DFT results

formula	case	theory	remark	E(+1/0) − E<sub>V</sub>, with E<sub>V</sub> of amorphous ZrO<sub>2</sub> [eV]
V_O near the a-ZrO<sub>2</sub>/a-Al<sub>2</sub>O<sub>3</sub> interface	2.0 Å into the amorphous ZrO2 from interface 1, at a site bonded to 3 Zr	HISS	one site in one model; a metastable level in HSE06; a nearby site is lower; a lower state of another sort isn't counted; the same calculation in HSE06 missed its lab check	4.73